{"formula": "a-InZnO (In:Zn = 1:3)", "case": "Zn atom (bonded to 5 O; 2.34 Å from the defect) at interstitial H (charge +1; as a hydroxyl; nearest metals Zn at 2.3 Å, Zn at 2.3 Å, Zn at 2.5 Å, Zn at 2.5 Å and In at 2.6 Å)", "xc": "r2SCAN", "remark": "such values missed their lab check; a learned potential made the glass; the sign means little, as η is near 1", "⁶⁷Zn NMR quadrupolar coupling parameter C_Q [MHz]": -18.6, "asymmetry parameter η of the electric field gradient tensor": 0.95}
{"formula": "amorphous Al2O3 surface with an OH density of 7.2 nm⁻²", "case": "reaction [CH3O3S]* + MoCl5 → Cl* + [CH3O3S]MoCl4 at a full inhibitor layer of methanesulfonic acid (bound by MeSO3H + OH* → CH3SO3* + H2O; 3.6 per nm²), in-plane cell area 1.11 nm², pressure of the gas 10 Pa", "xc": "transition-state theory on r²SCAN+rVV10", "remark": "not checked against measurements; from a constrained structure, not a true saddle; in the adsorbed product the ligand only bridges to the surface; one patch of a glass that a learned potential made; the slab has a lower form; the true top may be higher; with estimated vibrations", "log10 of the backward rate constant (s⁻¹) at 400 °C": 6.4}
{"formula": "bare Pt(111)", "case": "tricarbonyl(trimethylenemethane)ruthenium adsorbed, 1.07 nm² cell", "xc": "r²SCAN+rVV10", "remark": "its electronic state is in doubt; the adsorbed molecule has a nearly broken bond", "nearest-neighbor distance from the molecule's C to surface Pt [Å]": 2.03, "nearest-neighbor distance from the molecule's Ru to surface Pt [Å]": 2.57, "maximum Ru-C bond strain in the molecule on adsorption [%]": 75, "q_Bader of the adsorbed molecule [e]": 0.16}
{"formula": "Si0.5Ge0.5(100)-(2×1):H (1 H per dimer atom)", "case": "reaction Si-H* + PH3 → Si-PH2* + H2, surface cell area 1.22 nm²", "xc": "ωB97M-V//r²SCAN+rVV10", "remark": "not checked against measurements; one random arrangement of the alloy", "final-state energy with products adsorbed, relative to reactants at infinite separation [eV]": -0.26, "reaction energy including product desorption, relative to the separated reactants [eV]": -0.21, "reaction energy for desorption of the gaseous product [eV]": 0.05}
{"formula": "the gas-phase reaction PtO2 → PtO + O", "xc": "rev-vdW-DF2//PBE0-D3(BJ)", "remark": "not checked against measurements", "molar reaction enthalpy at 298 K [kJ mol⁻¹]": 535.9}
{"formula": "bare beta-Si3N4(0001)", "case": "etch step *NH2 + *NH → *N + NH3(g) (NH3 forming from NH2 and a neighbouring NH; once the site has reacted with 3 HF), 1.50 nm² supercell", "xc": "ωB97M-V//r²SCAN+rVV10", "remark": "not checked against measurements; the initial surface may have a lower form; the surface is metastable, as it has a lower form", "reaction energy to the separated products [eV]": 2.28, "reaction energy to the adsorbed products, before desorption [eV]": -0.21}
{"formula": "the reaction Ir(acac)(CO)2* + H* → Ir(CO)2* + Hacac* on Ir(111)", "case": "Hacac: acetylacetone (enol), acac: acetylacetonate", "xc": "rev-vdW-DF2", "remark": "the saddle is only one stage's, and another may be higher; DFT didn't follow the whole path; the saddle is mainly another motion than the bond's breaking", "r(Ir···O) of the scissile bond in the transition structure [Å]": 2.20, "O-H bond length in the transition state (forming bond) [Å]": 2.87, "magnitude of the TS imaginary frequency with the slab atoms held fixed [cm⁻¹]": 1104, "Bader charge on the adsorbate in the transition state (net) [e]": -0.04, "zero-point energy correction to the forward activation energy [eV]": -0.11}
{"formula": "layered hexagonal (held flat) GaN with Ca on 16.7% of the cation sites and Si on 16.7% of the cation sites", "case": "stress-free, one quasi-random Ga32Ca8Si8N48 cell", "xc": "r2SCAN", "remark": "not checked against measurements", "energy relative to the wurtzite-type (B4) structure [meV per formula unit]": 417.5}